Computed values

PBEsol gives FeIr6Al [P4/mmm] (spins 120° spiral) a density of states within about 0.4 eV of the Fermi level of 0.946 states/eV per atom and a largest spin moment on one atom of 2.211 μB.

r2SCAN+SOC predicts that cubic Ni₂GeS₄ [Fd3̄m, cubic] (under biaxial strain of +3% in the (001) plane, other dimensions fixed) has a density of states within about 0.4 eV of the Fermi level of 0.740 states/eV per atom, an energy relative to the unstrained cell of 17.50 meV/atom and a mean in-plane stress, positive in tension of 5.173 GPa.